First-principles data

Calculations on SbGa3NAs3 (No. 6) with OFR2 yield a heat of formation of -0.08 eV/atom. Calculations on CSi5 (No. 44) with LDA (remark: doubtful: it includes the strain energy of another functional's geometry) yield a heat of formation of 0.12 eV/atom. Calculations on La2AsTe (No. 123) with r2SCAN yield a heat of formation of -1.84 eV/atom. Calculations on Ag3SbS2Te2 (No. 5) with PBEsol yield a heat of formation of -0.03 eV/atom. With r2SCAN, we obtain for Cs2Rb2AuI2Cl (No. 10) a heat of formation of -1.54 eV/atom. With MS-B86bl, we obtain for Pb5Si2C (No. 35) a heat of formation of 0.52 eV/atom. With AM05, we obtain for Fr2NaScBr2Cl4 (I4/mmm) a heat of formation of -1.92 eV/atom. Calculations on La2AlTe (No. 63) with PET-MAD-S 1.6 (machine-learned potential) yield a heat of formation of -1.14 eV/atom. Calculations on NbMoNiAl (F-43m) with RPA@r2SCAN yield a heat of formation of -0.11 eV/atom. With PBEsol, we obtain for V2Mn3Al (No. 65) (remark: doubtful) a heat of formation of -0.31 eV/atom. With SCAN, we obtain for Ta3TiSi8 (No. 21) (remark: doubtful: it includes the strain energy of another functional's geometry) a heat of formation of -0.42 eV/atom. Calculations on Hf2BiN (No. 194) with MS1 yield a heat of formation of -0.84 eV/atom. With r2SCAN, we obtain for CsKH2Cl4 (No. 97) a heat of formation of -1.44 eV/atom. With HSE06, we obtain for Y4P3Se (No. 139) (remark: doubtful: it includes the strain energy of another functional's geometry) a heat of formation of -1.97 eV/atom. Calculations on Li3Lu3Zn2Ag (P-62m) with HSE06 yield a heat of formation of -0.17 eV/atom. With PBEsol, we obtain for TaNb5AsP5 (Imm2) a heat of formation of -1.03 eV/atom.